* bare Cu(111), bis(acetylacetonato)dicarbonylruthenium adsorbed on a full inhibitor layer of aniline (bound by aniline → C6H6N* + ½ H2; 5.4 per nm²), 1.48 nm² cell, gas at 10 Pa: transition-state theory on rev-vdW-DF2//r2SCAN+rVV10 (remark: not checked against measurements; with estimated vibrations) log10 of the equilibrium fractional coverage by the intact molecule, ignoring reactions (250 °C) -11.3
* clean (110) facet of Mo, tris(tert-butoxy)(hydroxy)silane adsorbed on a full inhibitor layer of (dimethylamino)trimethylsilane (bound by SiMe3(NMe2) → SiC5H14N* + ½ H2; 2.0 per nm²), 1.54 nm² cell, gas at 10 Pa: transition-state theory on r2SCAN+rVV10 (remark: not checked against measurements; with estimated vibrations) log10 of the equilibrium fractional coverage by the intact molecule, ignoring reactions (250 °C) -9.3
* amorphous TiO2 with 4.1 OH per nm², carrying the product of O-H* + MoOCl4 → O-MoOCl3* + HCl, H2 adsorbed, 1.46 nm² cell, gas at 10 Pa: transition-state theory on ωB97M-V//r2SCAN+rVV10 (remark: not checked against measurements; one patch of a glass that a learned potential made) log10 of the equilibrium fractional coverage by the intact molecule, ignoring reactions (250 °C) -7.4
* clean TiN(100) surface, bis(N,N'-diisopropylacetamidinato)manganese adsorbed on a full inhibitor layer of aniline (bound by aniline → C6H6N* + ½ H2; 4.5 per nm²), 1.78 nm² cell, gas at 10 Pa: transition-state theory on rev-vdW-DF2//r2SCAN+rVV10 (remark: not checked against measurements; with estimated vibrations) log10 of the equilibrium fractional coverage by the intact molecule, ignoring reactions (250 °C) -11.7
* amorphous HfO2 with 6.7 OH per nm², HfCl4 adsorbed on a full inhibitor layer of CF3C2H4SH (bound by CF3C2H4SH + OH* → C3H4SF3* + H2O; 3.3 per nm²), less one molecule per cell,, 1.19 nm² cell, gas at 10 Pa: transition-state theory on rev-vdW-DF2//r2SCAN+rVV10 (remark: not checked against measurements; one patch of a glass that a learned potential made; with estimated vibrations) log10 of the equilibrium fractional coverage by the intact molecule, ignoring reactions (250 °C) -0.8
* clean (110) facet of W, tetrakis(dimethylamido)hafnium adsorbed on a full inhibitor layer of 1-hexene (bound by BuCHCH2 → C6H11* + ½ H2; 3.4 per nm²), less one molecule per cell,, 1.48 nm² cell, gas at 10 Pa: transition-state theory on r2SCAN+rVV10 (remark: not checked against measurements; with estimated vibrations) log10 of the equilibrium fractional coverage by the intact molecule, ignoring reactions (250 °C) -7.1
* amorphous SiO2 with 4.1 OH per nm², (cyclopentadienyl)tris(dimethylamido)hafnium adsorbed on a full inhibitor layer of octylphosphonic acid (bound by OctPO3H2 + OH* → PC8H18O3* + H2O; 4.1 per nm²), 1.45 nm² cell, gas at 10 Pa: transition-state theory on rev-vdW-DF2//r2SCAN+rVV10 (remark: not checked against measurements; one patch of a glass that a learned potential made; the slab has a lower form; with estimated vibrations) log10 of the equilibrium fractional coverage by the intact molecule, ignoring reactions (250 °C) -10.1
* amorphous Si3N4 with 4.3 NH2 and 4.3 NH per 100 Å² of surface, triisobutylaluminium adsorbed, 2.33 nm² cell, gas at 10 Pa: transition-state theory on optB88-vdW//r2SCAN+rVV10 (remark: not checked against measurements; one patch of a glass that a learned potential made; the slab has a lower form) log10 of the equilibrium fractional coverage by the intact molecule, ignoring reactions (250 °C) 0.0